{"formula": "TiMn2Co4Sb3", "sg": "P42/nmc", "case": "neutral Co vacancy", "xc": "r²SCAN", "net moment change per monovacancy (ΔM_vac) [Bohr magnetons]": -0.21}
{"formula": "monoclinic SnIr2Te2S", "sg": "No. 4", "case": "(001) surface plane", "xc": "RPBE", "CO adsorption energy using the revised PBE functional of Hammer, Hansen and Nørskov [eV]": -1.82, "H2O adsorption energy using the revised PBE functional of Hammer, Hansen and Nørskov [eV]": -0.35, "DFT-RPBE adsorption energy of CO relative to that of H2O [eV]": -1.47}